compound & symmetry & system & method & remark & result \\
\hline
CuAuBa₂ & Amm2 & (010)-oriented surface, 6.8 Å film & HSE03 & - & vacuum work function 2.89 eV \\
Ga₂PdIrLa & P4/nmm & (100)-oriented surface, 4.3 Å film & r2SCAN meta-GGA & - & surface energy γ 1.10 J m-2 \\
Zn₃Pd₂ & R3̄m & zinc-site gallium (Ga_Zn) (next to 6 Pd and 8 Zn), 1 in 21 & r2SCAN meta-GGA & - & unit-cell parameter a 4.204 Å; c-axis lattice parameter 13.79 Å; average of the 14 shortest interatomic distances from the doping site 2.812 Å; per-atom volume change ΔV/V_0 0.150 % \\
Sn4S3Se2Te3 & Cm & - & MS-PBEl & - & DOS near E_F (about ±0.4 eV) 0.191 states/eV per atom \\
ZrScN₂ & R3̄m & nitrogen-site carbon (C_N), 1 in 14 & DFT (PBEsol) & - & DOS near E_F (about ±0.4 eV) 0.221 states/eV per atom \\
Cu₅Ni₆Ta & P2/m & (001)-oriented surface, 18.4 Å film & HSEsol & - & computed band gap 0.00 eV \\
MoSc₂CaO₆ & R3 & - & AK13 & - & largest on-site spin moment 1.840 μB \\
ReNb₃Se₈ & Cm & isolated sheet, 1 layer & PBEsol+DMFT & - & largest local d moment surviving at long times in the paramagnet 0.304 μB; largest instantaneous d-shell magnetic moment 1.711 μB; quasiparticle mass renormalisation 1.181 \\
Cs₄Cu₂SbBi & Amm2 & copper-site mercury (Hg_Cu), 1 in 8 & DFT-LDA & doubtful: it includes the strain energy of another functional's geometry & ΔE_sub -0.22 eV \\
AgKF₆ & R3̄m & (112̄0)-oriented surface, 3.8 Å film & HSE06 hybrid DFT & - & surface energy γ 0.07 J m-2 \\
Mg2CoZn3 & R-3m & neutral Mg-on-Zn antisite, 24-atom cell & BEEF-vdW & - & DOS near E_F (about ±0.4 eV) 0.505 states/eV per atom \\
CaSnF6 & Fm-3m & (001) surface, 4.2 Å film & r2SCAN meta-GGA & - & computed E_g^dir 6.390 eV \\
CaCo2P2 & P4/nmm & - & PBEsol+SOC & - & DOS near E_F (about ±0.2 eV) 0.584 states/eV per atom \\
InLaMgSr & P4mm & - & rVV10 & doubtful: it includes the strain energy of another functional's geometry & E_f -0.27 eV atom⁻¹ \\
Ga₂HgS₂Se₂ & P1 & - & HSE06 hybrid DFT & - & unit-cell parameter a 5.694 Å; b-axis lattice constant 5.730 Å; c-axis lattice parameter 6.608 Å \\
SnRh₂Fe & I4/mmm & (100)-oriented surface, 6.1 Å film & HSE03 & - & computed band gap 0.00 eV \\